At the HSE06 hybrid DFT level, LiGaSSe [I212121] (-2% biaxial strain in the (010) plane) (remark: doubtful: two programs disagree under PBEsol) shows a min. Ga–1NN distance of 2.287 Å.
According to r2SCAN meta-GGA, Ga₃Al₂Bi₃Sb₂ (gallium aluminum bismuth antimonide) [C2] has a min. Ga–1NN distance of 2.668 Å and a longest Ga bond length in the first coordination shell of 2.745 Å.